Simulation summary

compound & space group & theory & remark & ΔH$_{f}$ [eV/atom] \\
\hline
Nb$_{2}$Ti$_{2}$CN$_{3}$ & C2/m & PET-OMat-S (machine-learned potential) & - & -1.20 \\
NiIr$_{2}$Zr & P4/mmm & DFT (PBEsol) & - & -0.63 \\
Zn$_{2}$Ni$_{3}$Hf & P-3m1 & BLYP & doubtful: it includes the strain energy of another functional's geometry & -0.35 \\
YZrCu4Si4 & P4/mmm & DFT (PBEsol) & - & -0.60 \\
Co$_{2}$FeCr & C2/m & rev-vdW-DF2 & doubtful: it includes the strain energy of another functional's geometry & 0.00 \\
Sc$_{6}$AsS$_{5}$ & C2/m & r²SCAN+rVV10 & doubtful: it includes the strain energy of another functional's geometry & -2.14 \\
PbBeMgGeP$_{4}$ & I-4 & DFT (PBEsol) & - & -0.15 \\
GaSc$_{3}$O & P6$_{3}$/mmc & SevenNet-l3i5 (machine-learned potential) & - & -1.53 \\
MoTa$_{2}$HfC$_{3}$ & R3m & DFT (PBEsol) & - & -0.55 \\
SiGe$_{3}$ & I-42d & revTPSS & doubtful: it includes the strain energy of another functional's geometry & 0.02 \\
Rh$_{3}$Lu$_{3}$LiNa$_{2}$Sb$_{3}$ & Imm2 & AM05 & doubtful: it includes the strain energy of another functional's geometry & -0.61 \\
ZrHfSr$_{2}$O$_{6}$ & P4/m & r2SCAN meta-GGA & - & -3.68 \\
Fe$_{2}$Zr$_{2}$Sc$_{2}$Si$_{3}$Ge & Cm & MS0 & doubtful: it includes the strain energy of another functional's geometry & -0.67 \\
NiPO₄ (nickel(III) phosphate) & I4₁md, #109 & WC & doubtful: it includes the strain energy of another functional's geometry & -1.48 \\
As5P & Aem2 & r²SCAN+D3(BJ) & doubtful: it includes the strain energy of another functional's geometry & 0.04 \\
Co$_{8}$TaTi$_{3}$ & P-4m2 & PET-OMat-S (machine-learned potential) & - & -0.29 \\